We ran r²SCAN on Dy3ScS6 [Ia-3] (carriers: electrons, level: amset, length: 16, thickness: 5, oxide: 1, gates: 2, supply: 0.7, off: -8) and found that its n-FET subthreshold swing is 71 mV per decade, its DIBL of the nFET is 57 mV/V, its electron mobility μ_e in the channel direction is 51.3 cm²/Vs and its electron–polar-phonon scattering rate in the channel is 54.3 per ps.